Computed values

Within r2SCAN, the (11-20) surface plane of MnCo$_{6}$Ni$_{6}$B (manganese cobalt nickel boride) (R-3) is found to have an E$_{surf}$ of 2.27 J/m2.
Within PBEsol, the (310) surface of Ni3AuN (Pm-3m) is found to have an E$_{surf}$ of 1.91 J/m2.
Within r2SCAN, Ti$_{4}$O$_{3}$N (Pm-3m) is found to have a maximum local magnetic moment of 0.71 μB, a J$_{s}$ of 0.04 T, an abs((N_↑ − N_↓)/(N_↑ + N_↓)) at E$_{F}$ of 1 % and a magnetic energy difference ΔE = E$_{other}$ − E$_{FM}$ (lowest-energy other order) of -50.3 meV per magnetic atom.
Tl$_{9}$GaTi$_{3}$O$_{12}$ (thallium gallium titanium oxide) (P2$_{1}$) was studied in HSE06, where its theoretical bandgap energy equals 2.65 eV.
Within r2SCAN, NaLiSrRuSi (P4/nmm) is found to have a ρ of 3.07 g/cm³, a decomposition energy ΔE$_{d}$ (compound minus competing phases) of 50 meV/atom, an E$_{coh}$ per atom of 3.42 eV per atom and a DOS(E$_{F}$) of 0.49 per eV per atom.
Within r2SCAN, the (1 1 0) surface plane of MgAlVO$_{4}$ (magnesium aluminum vanadium oxide) (Imma) is found to have a molecular CH$_{4}$ adsorption energy (DFT, r2SCAN) of -0.22 eV.
intermetallic MnNi$_{5}$ (Cmmm) was studied in r2SCAN, where its volume equals 11.0 A^3/atom.
CaIrSi (P4/nmm) (ion: Ca, by: vacancy, directions: 1) was studied in a learned potential (on structures that it relaxed and DFT didn't), where its E$_{m}$(V_Ca) along the lowest-barrier path (MLIP) equals 1.31 eV.